Task: estimate the r2SCAN result for N migration by the interstitial mechanism in Ta2C [P-3m1] (at the highest saddle for diffusion in three dimensions, N next to 6 Ta, host C displaced off the lattice sites).
Answer: partial charge on nitrogen from Bader analysis -1.77 e and N Bader volume 10.0 Å3

Q: What does ωB97M-V//ωB97X-D3(BJ) give for the gas-phase protolysis Al(CH3CH(CH3)O)(CH3)2 + PH3 → Al(CH3CH(CH3)O)(CH3)(PH2) + CH4 (remark: this method missed its lab check on activation energies)?
A: The Δ‡H at 298 K (singlet PES, referenced to separated reactants) is 108.4 kJ/mol.